Simulation summary

Task: estimate the HSE result for phosphorus replacing sulfur in sulvanite Cu3VS4 (space group P-43m).
Answer: charge-state transition level (−1/0) referenced to the VBM 0.77 eV and charge-state transition level (−1/0) under the CBM 1.27 eV

Task: estimate the r2SCAN with HSE06 band edges result for Cl on Se's site in BaB2Se6 (space group Cmce) (site 16g at 0.21 0.19 0.59).
Answer: charge-state transition level (0/+1) referenced to the VBM 0.91 eV, charge-state transition level (0/+1) under the CBM 1.81 eV, charge-state transition level (−1/0) referenced to the VBM 1.04 eV and charge-state transition level (−1/0) under the CBM 1.67 eV

Q: What does DD-RSH-CAM give for the nitrogen vacancy in Zn4P6N12S (space group I-43m) (remark: further charges may be stable)?
A: The charge-state transition level (+1/+3) referenced to the VBM is 1.02 eV, the charge-state transition level (+1/+3) under the CBM is 5.83 eV, the charge-state transition level (−1/+1) referenced to the VBM is 3.74 eV, the charge-state transition level (−1/+1) under the CBM is 3.11 eV, the charge-state transition level (−2/−1) referenced to the VBM is 6.33 eV and the charge-state transition level (−2/−1) under the CBM is 0.51 eV.

Q: What does HSE give for nitrogen replacing selenium in BaSe3 (space group P-421m) (2c site (0, 0.5, 0.17))?
A: The charge-state transition level (0/+1) referenced to the VBM is 0.20 eV, the charge-state transition level (0/+1) under the CBM is 1.72 eV, the charge-state transition level (−1/0) referenced to the VBM is 1.19 eV and the charge-state transition level (−1/0) under the CBM is 0.72 eV.

Q: What does r2SCAN with HSE06 band edges give for fluorine replacing sulfur in Ba2LaAg5S6 (space group C2/m) (crystallographic site 4i, (x, y, z) = (0.41, 0, 0.26))?
A: The charge-state transition level (−1/+1) referenced to the VBM is 1.46 eV and the charge-state transition level (−1/+1) under the CBM is 0.80 eV.

Task: estimate the HSE result for a hydrogen interstitial defect in OsSbSe (space group P21/c).
Answer: charge-state transition level (0/+1) referenced to the VBM 1.27 eV, charge-state transition level (0/+1) under the CBM 0.52 eV, charge-state transition level (−1/0) referenced to the VBM 1.27 eV and charge-state transition level (−1/0) under the CBM 0.52 eV

Q: What does r2SCAN with HSE06 band edges give for Al on Ge's site in GeSiS4 (space group I-4) (remark: further charges may be stable)?
A: The charge-state transition level (−1/0) referenced to the VBM is 0.84 eV and the charge-state transition level (−1/0) under the CBM is 2.74 eV.

Task: estimate the r2SCAN with HSE06 band edges result for calcium replacing neodymium in Nd(SO4)(OH) (space group P21/c) (remark: further charges may be stable; 4f levels left out).
Answer: charge-state transition level (−1/0) referenced to the VBM 1.85 eV and charge-state transition level (−1/0) under the CBM 5.54 eV